crystal & symmetry & case & method & remark & result \\
\hline
CaMgZr2O6 & Pmn2_1, orthorhombic & - & r2SCAN meta-GGA & - & volume 12.2 Å³/atom \\
CuNiO2 & Pmmm, orthorhombic & -1% uniaxial strain parallel to [010] & DFT (PBEsol) & - & volume 10.0 Å³/atom \\
YScInN3 & Imm2 & -0.75% uniaxial strain along [001] & PET-OMat-S (machine-learned potential) & - & energy relative to the unstrained cell 0.632 meV/atom; uniaxial stress, positive in tension -2.036 GPa \\
Mg2CuAlS4 & I-42m, tetragonal & constrained to the Mg2CuAlSe4 lattice & DFT (PBEsol) & - & elastic constant C33 60.13 GPa; elastic constant C44 29.09 GPa; Poisson's ratio (Hill average) 0.222; longitudinal speed of sound in a polycrystal 5.106 km/s; transverse speed of sound in a polycrystal 3.054 km/s; elastic Debye temperature 350.5 K \\
CaMgC2N4 & R-3m, rhombohedral & - & evGW0@r²SCAN & - & calculated smallest direct gap 6.030 eV \\
RhCoInAl & F-43m, cubic & - & r2SCAN meta-GGA & doubtful: the cells may be in different spin or electronic states, so their differences needn't come from the stated change; without LO-TO splitting & highest zone-center phonon frequency 266 cm-1 \\
Li2BaCrO4 & I-42m & - & r2SCAN meta-GGA & - & net magnetic moment 0.25 μB/atom \\
wurtzite-derived Zn2PN3 & - & - & HSE06 hybrid DFT & - & volume 10.5 Å³/atom \\
Hf2CSe & P6_3/mmc, hexagonal & +1.6% (0001) biaxial strain & r2SCAN meta-GGA & - & density of states within about 0.2 eV of the Fermi level 0.171 states/eV per atom; energy relative to the unstrained cell 8.565 meV/atom; mean in-plane stress, positive in tension 5.359 GPa \\
B2 cobalt monosilicide & - & -3% (001) biaxial strain & WC & doubtful & energy relative to the unstrained cell -5.048 meV/atom \\
K5CuP2 & R-3m, rhombohedral & - & HSE06 hybrid DFT & - & mean electron effective mass 0.25 m_e \\
LaZnGe & P6_3/mmc, hexagonal & - & HSE06 hybrid DFT & without LO-TO splitting & highest zone-center phonon frequency 244 cm-1 \\
W3MoSe4Te4 & Cm, monoclinic & -1% uniaxial strain parallel to [100] & r²SCAN+D3(BJ) & - & longest distance from Mo to its first shell of neighbours 2.711 Å; mean transverse strain 0.075 % \\
CaZn2O3 & P3m1 & at 3 GPa & rigid-ion Morse (force field) & - & volume 13.3 Å³/atom \\
LuPdAl & Pnma, orthorhombic & +1.5% uniaxial strain parallel to [001] & DFT (PBEsol) & - & density of states within about 0.4 eV of the Fermi level 0.476 states/eV per atom; energy relative to the unstrained cell 1.088 meV/atom; uniaxial stress, positive in tension 1.243 GPa \\
TaTi2 & Fd-3m, cubic & - & r2SCAN meta-GGA & - & volume 17.4 Å³/atom \\